{"formula": "oxygen vacancy near the a-SiO2/a-InGaZnO4 interface", "case": "2.2 Å into the amorphous InGaZnO4 from interface 1, at a site bonded to 1 Ga + 1 In + 1 Zn", "xc": "HSE06", "remark": "one site in one model", "net magnetic moment (spin only) in charge state +1 [μ_B]": 1, "minimum Ga-Zn distance across the vacancy (q = +1) [Å]": 3.02, "largest Hirshfeld atomic magnetic moment, on Ga, in charge state +1 [μ_B]": 0.40}
{"formula": "oxygen vacancy near the a-HfO2/a-InGaZnO4 interface", "case": "2.8 Å into the amorphous InGaZnO4 from interface 2, at a site bonded to 1 Ga + 2 In + 1 Zn", "xc": "HSE06", "remark": "one site in one model; the defect moves or rebonds away from this site", "net magnetic moment (spin only) in charge state +2 [μ_B]": 0.00, "minimum Ga-In distance across the vacancy (q = +2) [Å]": 3.19}
{"formula": "O vacancy next to 2 substitutional N on 2 neighboring O sites, near the interface of amorphous Al2O3 on amorphous InGaZnO4", "case": "0.6 Å into the amorphous Al2O3 from interface 1", "xc": "HSE06", "remark": "one site in one model; the defect moves or rebonds away from this site", "net magnetic moment (spin only) in charge state +4 [μ_B]": 0.00}
{"formula": "H_S point defect in suspended monolayer 2H-MoS2", "xc": "HSE06", "remark": "such sites, shapes and spins missed their lab check", "spin magnetic moment per supercell, charge state +1 [μ_B]": 0.0, "shortest H–Mo bond length, charge state +1 [Å]": 2.04, "Bader charge of the H atom in charge state +1 [e]": -0.41, "spin magnetic moment per supercell, charge state 0 [μ_B]": 1, "shortest H–Mo bond length, charge state 0 [Å]": 1.93, "Bader charge of the H atom in charge state 0 [e]": -0.39}
{"formula": "regular Si-Si bond with added NH near the interface of nitrided SiO2 on Si(001)", "case": "1.2 Å into the Si from interface 1", "xc": "HSE06", "remark": "one site in one model", "net magnetic moment (spin only) in charge state 0 [μ_B]": 0.00}
{"formula": "an O vacancy with added NH near the interface of amorphous HfO2 on amorphous In2O3", "case": "0.0 Å into the amorphous HfO2 from interface 1", "xc": "HSE06", "remark": "one site in one model; the passivant doesn't stay bonded at the defect; its depth differs with its charge", "net magnetic moment (spin only) in charge state +3 [μ_B]": 1, "largest Hirshfeld atomic magnetic moment, on N, in charge state +3 [μ_B]": 0.55}
{"formula": "interstitial C near the interface of SiO2 on the polar faces of 4H-SiC", "case": "0.5 Å into the 4H-SiC from interface 1, the Si face, (0001), of 4H-SiC against SiO2, bonded to 2 C + 1 Si at charge +2, bonded to 1 C + 3 Si at charge -2", "xc": "HSE06", "remark": "one site in one model", "net magnetic moment (spin only) in charge state -1 [μ_B]": 1, "d(C–C), shortest bond of the C atom, q = -1 [Å]": 1.48, "IAO partial charge on C (charge state -1) [e]": -0.90, "largest Hirshfeld atomic magnetic moment, on C, in charge state -1 [μ_B]": 0.52}
{"formula": "N on Se's site beside a vacancy of Se in the same plane in free-standing monolayer 2H-WSe2", "xc": "HSE06", "remark": "such sites, shapes and spins missed their lab check", "spin magnetic moment per supercell, charge state -1 [μ_B]": 0.0, "shortest N–W bond length, charge state -1 [Å]": 1.97, "Bader charge of the N atom in charge state -1 [e]": -1.34}